Simulation summary

At the r2SCAN on r2SCAN+rVV10 geometries level, a surface Ga atom (bonded to 3 N, and to S of the adsorbate; 0.1 Å below the adsorbate-free surface's top heavy atom) beside intact adsorbed EtSH on clean GaN(10-10) slab (adsorbate coverage of 1.01 per nm²) (remark: at best metastable, as a reacted form is lower) shows a Ga Bader charge (ground state) of 1.53 e and a Q_Bader of Ga (final state, incl. core-hole charge) of 1.82 e.
At the r2SCAN on r2SCAN+rVV10 geometries level, a surface Ga atom (bonded to 3 As, and to N of the adsorbate; 0.4 Å below the adsorbate-free surface's top heavy atom) beside the adsorbed product of the step N2H4 → NHNH2* + H* (N2H4 dissociates at a bond to H) on clean GaAs(110) slab (adsorbate coverage of 0.74 per nm²) (remark: the product may have lower forms) shows a Ga Bader charge (ground state) of 0.83 e and a Q_Bader of Ga (final state, incl. core-hole charge) of 0.79 e.
According to r2SCAN meta-GGA, Hf on Ga's site next to interstitial H in beta-Ga2O3 (C2/m) (charge 0, on the Ga site with 6 O at 1.94 to 2.07 Å) has a QTAIM charge of a single Ga atom 3.0 Å away from the defect centre of 1.90 e, an average Bader charge of 2 O atoms 3.1 Å from the defect center of -1.33 e, a QTAIM charge of a single Ga atom 3.5 Å away from the defect centre of 2.00 e, an average Bader charge of 2 O atoms 3.5 Å from the defect center of -1.31 e, a QTAIM charge of a single Ga atom 3.9 Å away from the defect centre of 2.00 e and a QTAIM charge of a single Ga atom 4.2 Å away from the defect centre of 1.99 e.
At the r2SCAN meta-GGA level, the V_{P}–H_{i} center in zinc-blende GaP (F-43m, #216) (charge state +2) shows a QTAIM charge of a single Ga atom 2.0 Å away from the defect centre of 0.83 e, an average Bader charge of 3 Ga atoms 2.9 Å from the defect center of 0.75 e, an average Bader charge of 3 P atoms 3.6 Å from the defect center of -0.79 e, an average Bader charge of 5 P atoms 3.9 Å from the defect center of -0.78 e and an average Bader charge of 3 P atoms 4.1 Å from the defect center of -0.78 e.
According to r2SCAN on r2SCAN+rVV10 geometries, a Ga atom (bonded to 3 C, and to O of the surface) of intact adsorbed GaMe3 on clean (001)-oriented monoclinic HfO2 surface (adsorbate coverage of 0.95 per nm²) (remark: the surface is metastable, as it has a lower form) has a Ga Bader charge (ground state) of 1.35 e, a Q_Bader of Ga (final state, incl. core-hole charge) of 1.64 e and a gain in QTAIM electron population of the adsorbate due to the core hole (exaggerates the charge transfer) of 0.22.
According to r2SCAN meta-GGA, diffusion of interstitial gallium in hexagonal WC (P-6m2, #187) has a q_Bader(Ga) at the transition state of 0.21 e, a local magnetic moment on Ga in the transition state of 0 Bohr magnetons, a transition-state relaxation volume of 15.9 Å^3, a minimum Ga-C distance at the transition state of 2.00 Å and a minimum Ga-W distance at the transition state of 2.25 Å.
At the r2SCAN meta-GGA level, an extra Ga atom in amorphous Ru50Ti50 (relaxed from the largest voids, mean over sites) (remark: a learned potential made the glass) shows a QTAIM charge of Ga at the saddle point of the hop with the smallest migration barrier of -0.30 e, a V_Bader(Ga) at the lowest-barrier saddle point of 16.0 Å^3, a local magnetic moment of Ga at the transition state of the lowest-barrier jump of 0 Bohr magnetons and a nearest-neighbor distance of Ga at the saddle point of the lowest-barrier hop of 2.45 Å.
According to r2SCAN on r2SCAN+rVV10 geometries, a Ga atom (in C4H10Ga; bonded to 2 C, and to 2 Ge of the surface) of reacted GaEt3 (split into C4H10Ga (on Ge) and C2H5 (on Ge)) on bare Ge(100) slab with p(2×2) dimer buckling (adsorbate coverage of 0.78 per nm²) (remark: other products may be lower) has a Ga Bader charge (ground state) of 0.97 e, a Q_Bader of Ga (final state, incl. core-hole charge) of 0.96 e and a gain in QTAIM electron population of the adsorbate due to the core hole (exaggerates the charge transfer) of 0.70.